Q: What does HSE06 give for the (001) surface of CaMg3SiN4 [I41/a] (ending in Ca over N, from the bulk band edges)?
A: The valence band maximum below the vacuum level is 3.79 eV.

Q: What does HSE06 give for SrGa2B2O7(110) [Cmcm, orthorhombic] (top layer O, then GaO2, from the bulk band edges)?
A: The valence band maximum below the vacuum level is 7.86 eV.

Task: estimate the r2SCAN+rVV10 result for C24H22Na2O12P4(010) [P-1, triclinic] (top layer O, then H, H, C (out of CO) and O, from the bulk band edges).
Answer: valence band maximum below the vacuum level 6.73 eV

Task: estimate the r²SCAN result for scheelite-type yttrium vanadate(112) (top layer O, then O, from the bulk band edges).
Answer: valence band maximum below the vacuum level 7.60 eV

Q: What does HSE06 give for MgZn2Se3(010) [Cc, monoclinic] (top layer MgZnSe2, then MgZnSe2, from the bulk band edges)?
A: The valence band maximum below the vacuum level is 6.41 eV.

Task: estimate the HSE06 result for the (10-10) surface of strontium oxide chloride (Sr4OCl6) [P63mc, hexagonal] (top layer Cl, then 2 Cl, from the bulk band edges).
Answer: valence band maximum below the vacuum level 7.41 eV

Task: estimate the HSE06 result for HoBi2O4Cl(001) [P4/mmm, tetragonal] (top layer a half layer of Cl, then Bi, from the bulk band edges) (remark: 4f levels left out).
Answer: valence band maximum below the vacuum level 7.35 eV

Q: What does HSE06 give for La5Si3N9(001) [Cmce, orthorhombic] (top layer a half layer of La2N4, then Si, from the bulk band edges)?
A: The valence band maximum below the vacuum level is 4.51 eV.

Q: What does HSE06 give for SnGeTe2(010) [Pm, monoclinic] (top layer a half layer of SnTe, then GeTe, from the bulk band edges)?
A: The valence band maximum below the vacuum level is 4.17 eV.

Q: What does r²SCAN give for SrCrTeO6(0001) [P312, trigonal] (top layer a half layer of Sr, then 3 O, from the bulk band edges)?
A: The valence band maximum below the vacuum level is 3.68 eV.

Q: What does HSE06 give for NaIO2F2(110) [Cmcm, orthorhombic] (top layer F, then I, 2 O and F, from the bulk band edges)?
A: The valence band maximum below the vacuum level is 8.82 eV.

Q: What does r²SCAN give for the (102) surface of TmBi2O4Br [P4/mmm] (ending in O over O and Bi, from the bulk band edges) (remark: 4f levels left out)?
A: The valence band maximum below the vacuum level is 5.94 eV.